the elementary step Pt(cyclo[C(CH2)CHCHCHCH])(CH3)3(ads) → Pt(CH3)3(ads) + cyclo[C(CH2)CHCHCHCH](ads) on the Pt(111) surface was studied in harmonic transition-state theory on r2SCAN+rVV10//rev-vdW-DF2 (remark: the same calculation in rev-vdW-DF2 missed its lab check on barriers; an adsorbate's ring lies on the surface, and has nearly left its metal), where its log10 of the forward rate constant in s⁻¹ (200 °C) equals 12.3, its log10 of the forward rate constant in s⁻¹ (300 °C) equals 12.4 and its log10 of the forward rate constant in s⁻¹ (400 °C) equals 12.5.
Within harmonic transition-state theory on RPBE//rev-vdW-DF2, the reaction SiCl2I2* → SiClI2* + Cl* on Ni/Si-terminated NiSi(010) (axes b < a < c) (remark: the path may rise further; only an estimate, as no saddle converged; the reactant is unbound in this method, so this means little) is found to have a log10 of the forward rate constant in s⁻¹ (200 °C) of 9.6, a log10 of the forward rate constant in s⁻¹ (300 °C) of 10.0 and a log10 of the forward rate constant in s⁻¹ (400 °C) of 10.3.